DFT results

When Ba2PbTe3 [P-3m1] is calculated with DFT (PBEsol), the θ_D from the mean sound velocity is 171.7 K. We ran HSE06 hybrid DFT on TiAg [I41/amd] (remark: doubtful) and found that its θ_D from the mean sound velocity is 302.6 K. When In2Ga3As2Sb3 [Imm2] is calculated with SevenNet-0 (machine-learned potential), the θ_D from the mean sound velocity is 190.4 K. We ran PET-MAD-S 1.6 (machine-learned potential) on ordered Ga0.8Al0.2Sb [#8] and found that its θ_D from the mean sound velocity is 247.5 K.